Simulation summary

We ran vdW-DF3-opt2 on rhodium replacing indium (Rh$_{In}$) in PtIn$_{2}$ (space group Fm-3m, #225) (1 of 16 replaced) (remark: doubtful) and found that its density of states within about 0.4 eV of the Fermi level is 0.366 states/eV per atom.
We ran PBEsol on a (010) slab of Sc$_{6}$SeS$_{5}$ (space group C2/m, #12) (5.5 Å thick film) and found that its surface energy is 1.21 J/m2.
When tin replacing sulfur (Sn$_{S}$) in SO$_{3}$ (space group P2$_{1}$/c, #14) (1 of 8 replaced) is calculated with GW (G0W0 from r2SCAN) (remark: doubtful), the calculated widest gap near the Fermi level is 3.974 eV.
We ran HISS on a (110) slab of Mo$_{3}$Cr$_{4}$ (space group I4/mmm, #139) (4.2 Å thick film) and found that its calculated band gap is 0.00 eV.
When indium replacing aluminum (In$_{Al}$) (site 1 of 6) in RuCu$_{3}$Al$_{6}$ (space group P3m1, #156) (1 of 18 replaced) is calculated with OFR2 (remark: doubtful: it includes the strain energy of another functional's geometry), the substitution energy is 0.63 eV.
When BaSr$_{2}$LaIn$_{4}$ (space group I4/mmm, #139) is calculated with HSEsol, the density of states within about 0.4 eV of the Fermi level is 0.482 states/eV per atom and the energy of mixing from Sr3LaIn4 and Ba3LaIn4 in the P4/mmm structure is 2.386 meV/atom.
When Cr$_{3}$GaC$_{2}$ (space group P6$_{3}$/mmc, #194) is calculated with PBEsol+DMFT, the largest lasting moment of a d shell in the paramagnet is 0.723 μB and the largest instantaneous moment of a d shell is 2.058 μB.
We ran r2SCAN on yttrium replacing magnesium (Y$_{Mg}$) in chalcopyrite MgSiP$_{2}$ (space group I-42d, #122) (1 of 10 replaced) and found that its lattice constant a is 5.779 Å, its lattice constant c is 10.04 Å, its mean distance from the doped site to its 4 nearest neighbours is 2.702 Å and its change in volume per atom is 0.850 %.